Formula, System, Method, Remark, Ground-state intrinsic atomic orbital (IAO) charge on the oxygen atom [e]
a-HfO2/a-InGaZn4O7 stack, "O atom (bonded to 1 Ga at 1.95 Å, 1 Zn at 2.09 Å and 2 Hf at 2.24 to 2.27 Å; 2.8 Å from the defect's centre; 0.3 Å into the amorphous HfO2 from the interface) at a Zn vacancy with added H (charge +2; spin moment 1 μB; 2.5 Å into the amorphous InGaZn4O7 from the interface) in a stack", HSE, one small model of the interface; includes a wider rearrangement of the stack; atoms move off their sites; the passivant doesn't stay bonded at the defect, -0.93